Simulation summary

r2SCAN meta-GGA gives a neutral missing Ta atom in PdNb₆Ta [I4/mmm] (32-atom cell, from the pure elements) a defect formation energy of 2.21 eV.
DFT (PBEsol) gives neutral Hf on the Rh site (8-fold site) in InRh₄Hf₃ [R3̄m] (32-atom cell) a density of states N(E) averaged over approximately EF ± 0.4 eV of 0.728 states/eV per atom.